{"formula": "NbTiC2", "sg": "R-3m, no. 166", "case": "(11-20) slab, film 9.3 angstroms in thickness", "xc": "PBE", "average DOS within approximately ±0.2 eV of the Fermi level [states/eV per atom]": 0.360}
{"formula": "α-MoB2", "sg": "P6/mmm", "case": "(11-20) surface, 7.6 Å film", "xc": "LDA", "average DOS within approximately ±0.2 eV of the Fermi level [states/eV per atom]": 0.650}